Calculated properties

BaO3(100) surface [Aea2, #41] (terminated by O over BaO, from the bulk band edges) was studied in r2SCAN, where its electron affinity (EA) equals 0.9 eV.
Within r2SCAN, AsRuV(111) surface [F-43m, #216] (terminated by V over Ru, from the bulk band edges) is found to have an electron affinity (EA) of 3.6 eV.
beta-NaFeO2-type magnesium silicon nitride(100) surface (terminated by N over MgSi, N and N, from the bulk band edges) was studied in HSE06, where its electron affinity (EA) equals 0.7 eV.
C4H4BrCsN2O3(001) surface [P21/c, #14] (terminated by H over O, from the bulk band edges) was studied in r2SCAN+rVV10, where its electron affinity (EA) equals 2.3 eV.
palladium selenite(001) surface [P21/m, #11] (terminated by Se over 2 O, from the bulk band edges) was studied in HSE06, where its electron affinity (EA) equals 3.5 eV.
Within HSE06, the (110) surface of C3H6MnN4O4 [Pca21] (ending in H over H3O, from the bulk band edges) is found to have an electron affinity (EA) of 2.0 eV.
NpP4S12(110) surface [I41/a, #88] (terminated by S over 2 S, S, P, P and S, from the bulk band edges) was studied in HSE06, where its electron affinity (EA) equals 4.9 eV.
HfNi4Sb4Ti2(101) surface [I-42m, #121] (terminated by Ni over TiSb, from the bulk band edges) was studied in r2SCAN, where its electron affinity (EA) equals 3.8 eV.